DFT results

Q: What does r²SCAN+rVV10 give for ReNClF₅ [P2₁/m]?
A: The lattice energy is 90.6 kJ/mol.

Task: estimate the r²SCAN+D4 result for selenium dioxide [P1̄].
Answer: lattice energy 126.1 kJ/mol and lattice energy without the van der Waals correction 85.9 kJ/mol

Task: estimate the r²SCAN+D4 result for GaI3 [P21/c].
Answer: lattice energy 108.2 kJ/mol

Q: What does r²SCAN+rVV10 give for P₅N₅Br₁₀ [P1]?
A: The lattice energy is 145.1 kJ/mol.

Q: What does r²SCAN+rVV10 give for sulfur dichloride [P2₁]?
A: The lattice energy is 51.0 kJ/mol and the lattice energy without the van der Waals correction is 22.7 kJ/mol.

Q: What does r²SCAN+D4 give for C₂SbH₇ [Pmn2₁]?
A: The lattice energy is 34.3 kJ/mol.

Q: What does r²SCAN+D4 give for AuI₂Br [P2₁/c]?
A: The lattice energy is 145.3 kJ/mol.

Task: estimate the r²SCAN+D4 result for P₄Se₄ [C2/c].
Answer: lattice energy 119.3 kJ/mol

Q: What does r²SCAN+D4 give for PH₃S [P1̄]?
A: The lattice energy is 43.1 kJ/mol.

Q: What does r²SCAN+D4 give for gallium tribromide [P2₁/c]?
A: The lattice energy is 90.7 kJ/mol.

Q: What does r²SCAN+D4 give for SiBr4 [P21/c]?
A: The lattice energy is 52.8 kJ/mol.

Task: estimate the r²SCAN+D4 result for PHF2 [P212121].
Answer: lattice energy 42.4 kJ/mol

Task: estimate the r²SCAN+rVV10 result for Sb₃O₂ClF₄ [P1̄].
Answer: lattice energy 314.7 kJ/mol

Task: estimate the r²SCAN+rVV10 result for rhenium heptafluoride [P1̄].
Answer: lattice energy 59.0 kJ/mol

Q: What does r²SCAN+D4 give for mercuric iodide [C2/m]?
A: The lattice energy is 76.8 kJ/mol.

Task: estimate the r²SCAN+D4 result for AlSe₄S₂Br₃ [P1̄].
Answer: lattice energy 195.7 kJ/mol

Q: What does r²SCAN+rVV10 give for Hg₇O₆Cl₂ [P1̄]?
A: The lattice energy is 578.6 kJ/mol.

Q: What does r²SCAN+D4 give for trifluorosilane [R3m]?
A: The lattice energy is 36.3 kJ/mol and the lattice energy without the van der Waals correction is 21.1 kJ/mol.

Q: What does r²SCAN+D4 give for Si2SbH7 [Pmn21]?
A: The lattice energy is 46.7 kJ/mol.

Task: estimate the r²SCAN+D4 result for mercury(II) bromide iodide [Cmc2₁].
Answer: lattice energy 78.0 kJ/mol and lattice energy without the van der Waals correction 50.7 kJ/mol

Q: What does r²SCAN+D4 give for CNCl₃ [Cmc2₁]?
A: The lattice energy is 43.2 kJ/mol and the lattice energy without the van der Waals correction is 19.7 kJ/mol.

Task: estimate the r²SCAN+D4 result for BiI3 [Pnma].
Answer: lattice energy 104.2 kJ/mol

Task: estimate the r²SCAN+D4 result for Si₅H₈Cl₄ [I4̄].
Answer: lattice energy 100.1 kJ/mol

Q: What does r²SCAN+D4 give for diphosphane [P2₁/c]?
A: The lattice energy is 42.8 kJ/mol.